Calculated properties

a-Al2O3 with a surface OH coverage of 7.2 per nm², inhibitor layer of ethanol (bound by EtOH + OH* → C2H5O* + H2O), A = 1.11 nm² per cell
functional: r2SCAN+rVV10
remark: this method missed its lab check on layers' densities and losses; one patch of a glass that a learned potential made; the slab has a lower form
reaction energy per newly adsorbed molecule as the surface density rises from 0 to 0.9 molecules/nm²: -0.21 eV
reaction energy per newly adsorbed molecule as the surface density rises from 0.9 to 1.8 molecules/nm²: -0.15 eV
reaction energy per newly adsorbed molecule as the surface density rises from 1.8 to 2.7 molecules/nm²: -0.13 eV
reaction energy per newly adsorbed molecule as the surface density rises from 2.7 to 3.6 molecules/nm²: -0.16 eV
reaction energy per newly adsorbed molecule as the surface density rises from 3.6 to 4.5 molecules/nm²: 0.08 eV
reaction energy per newly adsorbed molecule as the surface density rises from 4.5 to 5.4 molecules/nm²: 0.22 eV

C54 titanium disilicide [#70], lattice parameters ordered a < b < c
functional: PBEsol + Boltzmann transport
remark: the same calculation in r2SCAN missed its lab check
phonon-limited electrical resistivity along a at 673 K: 25.1 μΩ cm
electron-phonon resistivity at 673 K along [010]: 28.1 μΩ cm
ρph along the c axis at 673 K: 28.7 μΩ cm
phonon-limited electrical resistivity at 673 K, averaged over directions: 27.2 μΩ cm

gas-phase dissociation SiEtF⁻ → SiEt⁻ + F
functional: ωB97M-V//ωB97X-D3(BJ)
remark: not checked against measurements
energy of dissociation at 0 K: 5.95 eV

amorphous InGaZnO4, Zn atom (bonded to 4 O; 4.00 Å from the defect) at an O vacancy (charge 0; the missing O was bonded to 1 In and 2 Ga; nearest metals Ga at 1.9 Å, In at 2.2 Å, Ga at 3.0 Å, In at 3.0 Å and Zn at 3.5 Å)
functional: r²SCAN
remark: such values missed their lab check; a learned potential made the glass; includes a lasting rearrangement of the glass; the sign means little, as η is near 1
QCC C_Q for Zn-67: 30.1 MHz
EFG tensor asymmetry: 0.94

Mg/V co-substituted wurtzite AlN with cation-site fractions of 33.3% Mg and 16.7% V, cell and ions relaxed to zero stress, one Al24Mg16V8N48 SQS cell, single ferroelectric domain
functional: r2SCAN+rVV10
remark: not checked against measurements
C11: 289 GPa
C12: 126 GPa
C13: 110 GPa
C33: 197 GPa
C44: 87 GPa

Al2O3 on arsenic-terminated (001) In0.5Ga0.5As, As atom (bonded to 2 Al at 2.50 to 2.63 Å, 1 Ga at 2.63 Å and 1 In at 2.79 Å; 1.0 Å into the In0.5Ga0.5As from the interface) in a stack
functional: HSE06 ΔSCF
remark: atoms' shifts narrowly missed their lab check; one small model of the interface; the alloy is an ordered stand-in
As 3d binding energy shift relative to the average inside the In0.5Ga0.5As layer: 0.04 eV

polar orthorhombic Pca2_1 phase of ZrO2 with 12.5% of its cations replaced by Y plane by plane in adjacent planes normal to its a axis and 3.12% of its O sites vacant for charge compensation, Zr28Y4O62 cell at zero stress, coherent polarization reversal in which polar layers become spacers and vice versa
functional: LDA
remark: the same calculation in r2SCAN+rVV10 missed its lab check; the polar phase is strongly distorted; real films switch at far lower fields
ideal coercive field from the steepest point of the switching energy profile, forward: 6.8 MV/cm
backward intrinsic coercive field (maximum-slope estimate from the switching path): 2.5 MV/cm

amorphous phase of In-Ga-Zn-O with 5:1:6 cation stoichiometry, O atom (bonded to 1 In, 1 Ga and 2 Zn; 2.85 Å from the defect) at interstitial H (charge -1; as H on metal; nearest metals Zn at 1.7 Å, Zn at 1.8 Å, Zn at 2.7 Å, Zn at 3.1 Å and Zn at 3.2 Å)
functional: HSE06 on r2SCAN geometries
remark: such values missed their lab check; a learned potential made the glass; usually not the lowest form at this charge
electric quadrupole coupling constant C_Q of the O-17 nucleus: 3.49 MHz

the Σ27 (552)[1-10] symmetric tilt grain boundary in fcc Cu
functional: GGA-PBEsol
remark: not checked against measurements
W_sep: 2.80 J/m²

dissociative ionization of gaseous Mo(C2H4)(CO)4 by electron impact to give Mo(CO)4 + C2H4⁺ + 2 e⁻
functional: ωB97M-V//ωB97X-D3(BJ)
remark: not checked against measurements
thermodynamic threshold energy at 0 K: 11.52 eV

hexagonal lanthanum oxide [#164], N-on-O substitution (N_O), charge -1, on the O site with 4 La at 2.37 to 2.45 Å, atom: O with 6 La at 2.65 to 2.81 Å and 1 N at 3.24 Å, 3.2 Å from the defect
functional: PBEsol ΔSCF on r2SCAN geometries
remark: such values missed their lab check
oxygen 1s core-electron binding energy minus its value at the same site in the defect-free lattice: -0.13 eV
O 1s BE shift referenced to the mean over O sites in the pristine host: -0.38 eV

an isolated pair of neutral Mn and La atoms, lowest electronic state found, relative to the separate atoms
functional: scalar-relativistic r2SCAN
remark: not checked against measurements; r2SCAN's free La atom has a configuration that isn't the lowest in CCSD(T)
interaction energy at a separation of 1 Å: 136.2 eV
interaction energy at a separation of 1.1 Å: 81.78 eV
interaction energy at a separation of 1.2 Å: 49.16 eV
interaction energy at a separation of 1.3 Å: 29.16 eV
interaction energy at a separation of 1.4 Å: 16.75 eV
interaction energy at a separation of 1.5 Å: 9.099 eV

amorphous phase of Nb2O5, reaction Nb-O + H2O → Nb-OH + H-O of one molecule with one Nb-O bond, one bond selected for low TS and product energies, r = 1.86 Å, CN(attacked Nb) = 5 O, CN(leaving O) = 2 Nb, angle at the leaving atom 110°
functional: PBE0-D3(BJ) on r2SCAN+rVV10 geometries
remark: a learned potential made the glass; the attacked bond doesn't fully break
calculated electronic gap of the cell at k = 0 in the transition state (TS): 4.85 eV
calculated product-state energy gap of the cell at the Gamma point: 4.84 eV

hydroxylated (010) surface of β-Ga2O3 with terminal and bridging OH densities of 5.8 and 5.8 nm⁻², respectively, reaction O-H* + HfCl4 → O-HfCl3* + HCl (first ligand exchange), A = 1.37 nm² per surface cell
functional: rev-vdW-DF2//r2SCAN+rVV10
remark: r2SCAN+rVV10 missed its lab check on barriers; a higher saddle may lie on the way
activation barrier relative to the adsorbed state: 1.52 eV
ΔETS with reactants at infinite separation as reference: -0.65 eV
activation energy of the reverse reaction starting from the adsorbed products: 0.02 eV
energetic span of the reaction path, desorption included (largest rise from any state to a later one): 1.63 eV

4H-silicon carbide [#186], carbon–silicon divacancy (V_C–V_Si), 4H polytype, charge 0, spin 1, on the hexagonal site of Si and the quasi-cubic site of C, about Cs symmetry, nucleus: Si with 4 C at 1.83 to 1.90 Å, 1.83 Å from the atom with the most spin, mean of 2 alike
functional: DD-PBE0 on HSE06 geometries
remark: the ground state is unsure
Voronoi spin population of the atom: 0.011 electrons

gaseous AlOF, name: fluorooxoaluminium
functional: CCSD(T)//ωB97X-D3(BJ)
remark: not checked against measurements
ionisation energy (vertical): 10.62 eV
ionization energy (adiabatic): 10.35 eV
vertical electron affinity: 1.04 eV
adiabatic electron affinity (EA_a): 1.57 eV
VDE (anion): 2.18 eV

the gas-phase dissociation TaCl4(dmp)⁻ → TaCl4 + dmp⁻, dmp: 3-dimethylaminopropyl
functional: ωB97M-V//ωB97X-D3(BJ)
remark: not checked against measurements
energy of dissociation at 0 K: 5.25 eV

rutile TiO2 with 2 Ga for Ti and 1 O vacancy in 8 formula units, lowest arrangement found, (101) film clamped to the lattice of SnO2, space group P1
functional: r2SCAN+rVV10
remark: not checked against measurements; for one orientation of the dopants
O-projected weight of the valence band edge: 0.97
titanium character of the conduction-band-edge states: 0.86
oxygen character of the conduction-band-edge states: 0.08
gallium character of the conduction-band-edge states: 0.07

amorphous phase of In-Ga-Zn-O with 3:1:1 cation stoichiometry, O atom (neighbours Ga at 1.88 Å (which has 4 O), In at 2.13 Å (5 O), In at 2.20 Å (5 O), In at 2.59 Å (4 O); 2.74 Å from the defect) at an O vacancy (charge 0; the missing O was bonded to 2 In and 1 Zn; nearest metals In at 2.0 Å, Zn at 2.1 Å, In at 2.6 Å, In at 2.7 Å and Ga at 3.4 Å)
functional: r2SCAN ΔSCF
remark: not checked against measurements; a learned potential made the glass; it may ionize in a larger cell
oxygen 1s core-level binding energy minus its mean value in the film without defects: 0.83 eV

D022 TaNi3 [I4/mmm], r2SCAN structure
functional: GGA-PBEsol
average Fermi velocity: 4.93 ×10⁵ m/s

gas-phase dissociative electron attachment e⁻ + PMe2(iPr) → PMe(iPr)⁻ + CH3
functional: ωB97M-V//ωB97X-D3(BJ)
remark: not checked against measurements
thermodynamic threshold energy at 0 K: 2.41 eV

defect-pyrochlore-type BaZrO3, stress-free, space group Fd-3m
functional: HSE06 on r2SCAN+rVV10 geometries
remark: not checked against measurements; the defect-pyrochlore cell's phonons weren't tested
calculated energy band gap: 1.30 eV

clean MgO(100) surface, N atom (bonded to 2 C and Ti, and to Mg of the surface; N-C 1.46 Å, N-Ti 1.96 Å, N-surface Mg 2.36 Å) of intact adsorbed Ti(NMe2)4, adsorption density 0.71 nm⁻²
functional: r2SCAN ΔSCF on r2SCAN+rVV10 geometries
remark: not checked against measurements
N 1s CLS vs. N bonded to 2 C and Ti in gaseous tetrakis(dimethylamido)titanium(IV): -0.04 eV
initial-state part of the N 1s shift (relative to N bonded to 2 C and Ti in gaseous Ti(NMe2)4): 0.84 eV
final-state (screening) part of the N 1s shift (relative to N bonded to 2 C and Ti in gaseous Ti(NMe2)4): -0.88 eV

SiCl3OC(CH3)(CHC(CH3)(O))_ad → acac_ad + SiCl3_ad on NiSi2(111) (Si termination), acac: acetylacetonate
functional: r2SCAN+rVV10//rev-vdW-DF2
remark: the same calculation in rev-vdW-DF2 missed its lab check; only an estimate, as no saddle converged
TS energy vs. gas-phase reactant: -0.47 eV